{"compound": "amorphous SiO2 with 4.1 OH per nm²", "system": "reaction [C11H19O2]* + Hf(NMe2)4 → NMe2* + [C11H19O2]Hf(NMe2)3* (Hf(NMe2)4 = tetrakis(dimethylamido)hafnium) at a full inhibitor layer of 2,2,6,6-tetramethyl-3,5-heptanedione (enol) (bound by Hthd + OH* → C11H19O2* + H2O; 1.4 per nm²), less one molecule per cell,, 1.45 nm² cell, gas at 10 Pa", "method": "transition-state theory on HSE06-D3(BJ)//r2SCAN+rVV10", "remark": "not checked against measurements; from a constrained structure, not a true saddle; one patch of a glass that a learned potential made; the product can fall back, so it assumes a further step that takes 1 s; the slab has a lower form; with estimated vibrations", "log10 of the net rate per site in s⁻¹ at 150 °C, ignoring competing reactions": -32.3, "log10 of the net rate per site in s⁻¹ at 250 °C, ignoring competing reactions": -29.6, "log10 of the net rate per site in s⁻¹ at 350 °C, ignoring competing reactions": -27.8}
{"compound": "the coincidence interface of Cu(111) with Ti-terminated TiN(111)", "system": "matched at 4:3 surface cells, rotated by 30°, TiN strained by -2.4% and -2.4%", "method": "r2SCAN meta-GGA", "remark": "an idealized interface", "lowest formation energy of an interfacial Cu vacancy (against bulk Cu) [eV]": 0.99, "lowest formation energy of an interfacial Cu interstitial (against bulk Cu) [eV]": 1.07}
{"compound": "substitutional Ge on an In site near the amorphous HfO2/amorphous In2O3 interface", "system": "3.1 Å into the a-In2O3 from interface 1", "method": "HSE06 hybrid DFT", "remark": "one site in one model; shallow levels aren't counted; includes a wider rearrangement of the stack", "thermodynamically stable charge state with EF at the valence band maximum of amorphous In2O3 [e]": 3, "stable charge state at the CBM of amorphous In2O3 [e]": 1}
{"compound": "rutile TiO2 with 1 Ti replaced by Hf in a supercell of 8 formula units", "system": "(110) film clamped to the lattice of IrO2, space group Imm2", "method": "r2SCAN+rVV10", "remark": "not checked against measurements; functionals give different space groups; for one orientation of the dopants", "CN_eff(Hf)": 5.8, "largest hafnium shift from the ideal position [angstrom]": 0.08, "largest oxygen shift from the ideal position [angstrom]": 0.10}
{"compound": "charge-compensated Gd-doped tetragonal HfO2 (P42/nmc) with Gd on 6.25% of cation sites and vacancies on 1.56% of O sites", "system": "no applied stress, one SQS realization with cell contents Hf30Gd2O63", "method": "HSE06 on r2SCAN+rVV10 geometries", "remark": "the same calculation in r2SCAN+rVV10 missed its lab check", "ΔE vs. Pca2_1 [meV per formula unit]": 37.9}
{"compound": "Ti(CH3)I3(ads) on Al3Ti(110) with Al termination", "method": "optB88-vdW//rev-vdW-DF2", "remark": "the same calculation in rev-vdW-DF2 missed its lab check", "formation energy referenced to solid Ti and gas-phase CH4, HI and H2 [eV]": -5.21}
{"compound": "Ir–Ir pair (neutral atoms, isolated)", "system": "lowest-lying state found, central collision (b = 0), energy in the centre-of-mass frame", "method": "scalar-relativistic LDA", "remark": "not checked against measurements", "closest-approach distance at 1000 eV [angstrom]": 0.774, "closest-approach distance at 3000 eV [angstrom]": 0.587}
{"compound": "amorphous In-Ga-Zn oxide (In:Ga:Zn = 2:1:1)", "system": "O atom (neighbours Ga at 1.84 Å (which has 3 O), In at 2.21 Å (6 O), In at 2.23 Å (5 O); 2.9 Å from the defect) at an O vacancy (charge +1; the missing O was bonded to 1 In, 1 Ga and 1 Zn; nearest metals Ga at 1.6 Å, In at 2.3 Å, Zn at 2.6 Å, Ga at 3.4 Å and Zn at 3.5 Å)", "method": "HSE06 on r2SCAN geometries", "remark": "a learned potential made the glass; this form is never the stable one in HSE06", "spin-up minus spin-down s-electron count in the atomic PAW sphere [electrons]": 0.004, "l = 1 projected spin population in the atom's PAW augmentation sphere [electrons]": 0.053}